Pt3ZnS6 in No. 65 | r²SCAN (remark: doubtful: it includes the strain energy of another functional's geometry) | heat of formation: -0.43 eV atom⁻¹
SnPb3O4 in I4mm | rVV10 | heat of formation: -1.30 eV atom⁻¹
sapphire (aluminium oxide) | GGA-PBE | heat of formation: -2.98 eV atom⁻¹ [expt.: formation enthalpy = -3.4735 eV/atom (corundum, single crystal, 298.15 K, combustion calorimetry)]
MgSnO3 in Cm | PBE+D3(BJ) (remark: doubtful: it includes the strain energy of another functional's geometry) | heat of formation: -2.11 eV atom⁻¹
In2GaSeS3 in No. 156 | r²SCAN+rVV10 (remark: doubtful: it includes the strain energy of another functional's geometry) | heat of formation: -0.65 eV atom⁻¹
W3Ge2Si4 in No. 12 | r²SCAN (remark: doubtful: it includes the strain energy of another functional's geometry) | heat of formation: -0.14 eV atom⁻¹
CuSnO2 in No. 99, 2D form, 1L | DFT-LDA | heat of formation: -0.91 eV atom⁻¹
TaP in P-6m2 | GGA-PBEsol | heat of formation: -1.03 eV atom⁻¹
CuPt-ordered In2AsSb in R3m | MACE-MPA-0 (machine-learned potential) | heat of formation: -0.16 eV atom⁻¹
hexagonal Mn3Ga in No. 194 | GGA-PBE (remark: not the ground state; doubtful: the run may have ended in a false, metastable or unconverged electronic or spin state) | heat of formation: 0.01 eV atom⁻¹
Pt6LiPd3 in No. 6 | GGA-PBEsol | heat of formation: -0.16 eV atom⁻¹
SnPtSe4 in No. 12 | MACE-MPA-0 (machine-learned potential) (remark: doubtful: it includes the strain energy of another functional's geometry) | heat of formation: -0.33 eV atom⁻¹
K2NaAlAs2 in No. 72 | GGA-PBE | heat of formation: -0.58 eV atom⁻¹
LiBiHf2O6 in No. 146 | GGA-PBEsol | heat of formation: -2.73 eV atom⁻¹
Mo3Al3SiGe2 in No. 5 | DFT-LDA (remark: doubtful: it includes the strain energy of another functional's geometry) | heat of formation: -0.36 eV atom⁻¹
CoNiAl2 in No. 123 | GGA-PBE | heat of formation: -0.63 eV atom⁻¹